First-principles data

- rocksalt cadmium sulphide (Fm-3m, no. 225), Al-on-Cd substitution, 1 of 16 replaced: DFT-LDA (remark: doubtful) substitutional energy -1.18 eV
- Ta-Ru-Al compound TaRu2Al (P4/mmm, no. 123), Ag-on-Ru substitution, 1 of 16 replaced: DFT-LDA (remark: doubtful: it includes the strain energy of another functional's geometry) substitutional energy 2.20 eV